Calculated properties

At the SCAN level, the (001) surface of BaPtGe [P213] (13.7 Å film) shows an electronic density of states near the Fermi level (within about 0.2 eV) of 0.405 states/eV per atom.
At the r2SCAN level, the bcc V (110) surface (d_slab = 4.2 Å) shows an electronic density of states near the Fermi level (within about 0.2 eV) of 1.610 states/eV per atom.
At the PW91 level, Cu4Ni [C2/m] shows an electronic density of states near the Fermi level (within about 0.2 eV) of 0.432 states/eV per atom.
According to r2SCAN, ThPd2H2 [P6/mmm] has an electronic density of states near the Fermi level (within about 0.2 eV) of 0.419 states/eV per atom.
At the PBE level, a (110) slab of NbO (ca. 8 Å thick, outermost niobium exchanged for tungsten) shows an electronic density of states near the Fermi level (within about 0.2 eV) of 0.489 states/eV per atom.
According to SCAN, dhcp Al [P6_3/mmc] has an electronic density of states near the Fermi level (within about 0.2 eV) of 0.385 states/eV per atom and a ⟨v_F⟩ of 13.43 10⁵ m/s.
According to LDA, Al2CuTi3 [P2/m] has an electronic density of states near the Fermi level (within about 0.2 eV) of 1.079 states/eV per atom and a largest on-site spin moment of 0.000 μB.
At the revPBE level, the NiAs-type CrTe (10-10) surface (d_slab = 10.5 Å) shows an electronic density of states near the Fermi level (within about 0.2 eV) of 0.508 states/eV per atom, a spin polarisation in the vicinity of the Fermi level of 31.95 % and a largest on-site spin moment of 4.017 μB.
At the r2SCAN level, the ordered PdSi0.5Ge0.5 (010) surface [Pmc2_1] (d_slab = 12.3 Å) shows an electronic density of states near the Fermi level (within about 0.2 eV) of 0.404 states/eV per atom.
According to LDA, a 2D sheet of ZrSeTe [P3m1] (number of layers: 3) has an electronic density of states near the Fermi level (within about 0.2 eV) of 0.264 states/eV per atom.
At the PBE level, the Ru2Rh (10-10) surface [P-3m1] (d_slab = 11.7 Å) shows an electronic density of states near the Fermi level (within about 0.2 eV) of 1.310 states/eV per atom.
At the PBE level, face-centered cubic Pd shows an electronic density of states near the Fermi level (within about 0.2 eV) of 2.245 states/eV per atom and a ⟨v_F⟩ of 2.794 10⁵ m/s.
At the PBEsol level, the Au2SrAs2 (100) surface [P4/nmm] (d_slab = 9.0 Å) shows an electronic density of states near the Fermi level (within about 0.2 eV) of 0.412 states/eV per atom.
At the optB86b-vdW level, the PdPtSi2 (010) surface [Pmc2_1] (d_slab = 18.0 Å) shows an electronic density of states near the Fermi level (within about 0.2 eV) of 0.423 states/eV per atom.
At the PBE+D3(BJ) level, a 2D sheet of TiHfS2Se2 [Pm] (1L) (remark: doubtful) shows an electronic density of states near the Fermi level (within about 0.2 eV) of 0.122 states/eV per atom.
At the r2SCAN+rVV10 level, a 2D sheet of 1T-TiSe2 (number of layers: 2) shows an electronic density of states near the Fermi level (within about 0.2 eV) of 0.231 states/eV per atom.
According to LDA, the TaSiAs (100) surface [P4/nmm] (d_slab = 7.0 Å) has an electronic density of states near the Fermi level (within about 0.2 eV) of 0.618 states/eV per atom.
According to PBEsol, the Al4Co3Ru (110) surface [P4/mmm] (d_slab = 10.1 Å) has an electronic density of states near the Fermi level (within about 0.2 eV) of 0.745 states/eV per atom.
According to LDA, a 2D sheet of NbSSe [P3m1] (number of layers: 2) has an electronic density of states near the Fermi level (within about 0.2 eV) of 0.627 states/eV per atom.
According to PBE+D3(BJ), a 2D sheet of MoAsI [R3m] (number of layers: 5) has an electronic density of states near the Fermi level (within about 0.2 eV) of 0.362 states/eV per atom.
According to PBEsol, the B20 BeAu (001) surface (d_slab = 9.3 Å) (remark: doubtful) has an electronic density of states near the Fermi level (within about 0.2 eV) of 0.265 states/eV per atom.
At the PBE level, Bi2VMn [P-3m1] shows an electronic density of states near the Fermi level (within about 0.2 eV) of 0.925 states/eV per atom, a ⟨v_F⟩ of 2.717 10⁵ m/s, a spin polarisation in the vicinity of the Fermi level of 43.50 % and a largest on-site spin moment of 3.390 μB.
At the RPBE level, W2CoB2 [Immm] shows an electronic density of states near the Fermi level (within about 0.2 eV) of 0.478 states/eV per atom.
At the PBEsol level, the CsCl-type AlFe (110) surface (d_slab = 10.1 Å) shows an electronic density of states near the Fermi level (within about 0.2 eV) of 0.985 states/eV per atom, a spin polarisation in the vicinity of the Fermi level of -53.42 % and a largest on-site spin moment of 1.899 μB.